ScPt6Al [P4/mmm] by r²SCAN → density of states within about 0.4 eV of the Fermi energy 0.541 states/eV per atom
Sn2 V1 [P6_422], (0001) facet, 9.7 Å slab by PET-OMat-S (machine-learned potential) → γ_surf 0.7 J/m2
Co1 Cu1 Ni14 [Amm2], neutral V(Ni) (site 2 of 7), 48-atom cell, chemical potentials of the pure elements by GGA-PBEsol → E_f 1.6 eV
Rb4AlIn2GaAs4O2 [P1] by SevenNet-l3i5 (machine-learned potential) → formation energy per atom -0.8 eV atom⁻¹
ZrTiW2Si8 [C222], neutral Si vacancy (next to 9 Si, 1 Ti, 2 W and 2 Zr), 24-atom cell by OFR2 → density of states within about 0.4 eV of the Fermi energy 0.327 states/eV per atom
Al1 Co1 Ni1 Rh1 [I-4m2], Ga(Ni), 1/8 substitution by PBEsol+DMFT (remark: doubtful: the cell's symmetry or starting geometry may have kept it from a lower structure) → largest long-lived d-shell local moment in the paramagnetic state 0.873 μB, maximum equal-time d-shell moment 1.572 μB
Cu3 Pt2 [C2/m], neutral B(i), 30-site supercell by r²SCAN → max. displacement of host atoms 0.233 angstrom
Ag1 Al4 Cu1 [P3m1], (11-20) facet, 7.1 Å slab by r²SCAN → computed band gap 0.0 eV
Cs2 S4 Sn2 Sr1 [C2/m] by evGW0@PBEsol → computed band gap 1.9 eV
Nb1 Se1 Te1 [R3m] by MS-B86bl → density of states within about 0.2 eV of the Fermi energy 0.953 states/eV per atom, average vF 2.224 10⁵ m/s
Cl1 Cs3 F2 [P-3m1] by PET-MAD-S 1.6 (machine-learned potential) → V/N 31 Å3/atom
Gd1 Ni1 P1 [P6_3/mmc], Al(Ni), 1/12 substitution by PBEsol+DMFT → largest long-lived d-shell local moment in the paramagnetic state 0.042 μB, maximum equal-time d-shell moment 0.991 μB
Ga10 Pd1 Sr2 [I4/mmm] by r²SCAN+rVV10 (remark: doubtful) → density of states within about 0.4 eV of the Fermi energy 0.250 states/eV per atom
Br1 H2 I3 Y2 [P3m1], neutral Ar(i), 32-site supercell by DD-PBE0 → computed largest Eg near the Fermi energy 4.108 eV, computed E_LUMO − E_HOMO 4.108 eV
Hf1 Ir9 Sc2 [P4/mmm], Cu(Ir) (site 1 of 4), 1/18 substitution by r²SCAN → a-axis lattice constant 3.925 angstrom, unit-cell edge length c 11.73 angstrom, average distance from the impurity site to the 12 nearest atoms 2.754 angstrom, volume change per atom -0.541 %
Mg1 Rh1 Ru1 Zr1 [F-43m], (110) facet, 6.7 Å slab by GGA-PBEsol → γ_surf 2.1 J/m2